GGA-PBEsol run on Pt₂GeSi (100) surface [Pmn2₁], 5.4 Å thick layer finished: mean nearest-neighbour (NN) spacing = 2.406 Å, separation of the film's two opposite outermost atomic planes = 3.792 Å, shortest interatomic distance d_min = 2.365 Å
GGA-PBEsol run on Si₂CGe (11-20) surface [P3m1], 5.1 Å thick layer finished: mean nearest-neighbour (NN) spacing = 1.988 Å, separation of the film's two opposite outermost atomic planes = 4.577 Å, shortest interatomic distance d_min = 1.792 Å
GGA-PBEsol run on rutile SnO₂ (001) surface, 6.4 Å thick layer finished: mean nearest-neighbour (NN) spacing = 1.987 Å, separation of the film's two opposite outermost atomic planes = 5.114 Å, shortest interatomic distance d_min = 1.968 Å
GGA-PBE run on Co2GaAl [P4/mmm], (110) surface, 4.1 Å film finished: mean nearest-neighbour (NN) spacing = 2.477 Å, separation of the film's two opposite outermost atomic planes = 2.473 Å, shortest interatomic distance d_min = 2.467 Å
GGA-PBEsol run on InBr (010) surface [Cmcm], 12.1 Å thick layer finished: mean nearest-neighbour (NN) spacing = 2.979 Å, separation of the film's two opposite outermost atomic planes = 9.465 Å, shortest interatomic distance d_min = 2.969 Å
GGA-PBEsol run on TaHfC₂ (110) surface [P4/mmm], 9.0 Å thick layer finished: mean nearest-neighbour (NN) spacing = 2.184 Å, separation of the film's two opposite outermost atomic planes = 6.844 Å, shortest interatomic distance d_min = 2.061 Å
GGA-PBEsol run on L12 Ni3Mn [Pm-3m], (111) surface, 4.0 Å film finished: mean nearest-neighbour (NN) spacing = 2.416 Å, separation of the film's two opposite outermost atomic planes = 2.212 Å, shortest interatomic distance d_min = 2.394 Å
GGA-PBE run on In2GaAlN4 [P3m1], (11-20) surface, 6.7 Å film finished: mean nearest-neighbour (NN) spacing = 1.938 Å, separation of the film's two opposite outermost atomic planes = 5.424 Å, shortest interatomic distance d_min = 1.813 Å